## Ni2TiO4 [Cmmm]
r2SCAN results
bulk modulus: 145 GPa

## jagüéite (Pd<sub>3</sub>Cu<sub>2</sub>Se<sub>4</sub>)
r²SCAN+rVV10 results
bulk modulus: 80 GPa

## YLaS<sub>3</sub> [P2<sub>1</sub>/m]
r2SCAN results
bulk modulus: 77 GPa

## Zn<sub>10</sub>Rh<sub>18</sub>VB<sub>8</sub> [P4/mbm]
r2SCAN results
bulk modulus: 219 GPa